Simulation summary

| crystal | space group | system | theory | remark | result |
|---|---|---|---|---|---|
| ordered ZnS0.125Se0.125Te0.75 | Pmm2 | neutral Zn-site vacancy (next to 1 S, 1 Se and 2 Te), 32-atom supercell, referenced to the pure elements | LDA | doubtful: it includes the strain energy of another functional's geometry | formation energy E_f 2.3 eV |
| scandium zinc oxide Sc2Zn2O5 | P-3m1 | (10-10) slab, 5.5 Å thick film | r²SCAN | - | ⟨dNN⟩ 1.958 Å; film thickness (nucleus to nucleus) 6.512 Å; min. internuclear distance 1.883 Å |
| titanium tantalum selenide TiTa2Se4 | C2/m | - | HISS | - | calculated bandgap 0.0 eV |
| cobalt ditelluride(100) slab | C2/m | 9.6 Å thick film | r2SCAN+rVV10 | - | workfunction 5.0 eV |
| Ta2V2GeSi | P4mm | - | r²SCAN | - | cell parameter a 3.558 Å; cell parameter along the c axis 7.027 Å |
| Y3Ge2 | P4/mbm | (101) surface, 5.5 Å film | HSE06 | - | calculated bandgap 0.0 eV |
| Ba3 Cs2 Cu2 S10 Sb2 | P-1 | Ge atom occupying a Sb lattice site, 1 out of 4 | MACE-MPA-0 (machine-learned potential) | - | energy of substitution 0.2 eV |
| Ti2ZrMoSe8 | C2/m | sheet, 2 layers | HSE06 | - | calculated bandgap 0.0 eV |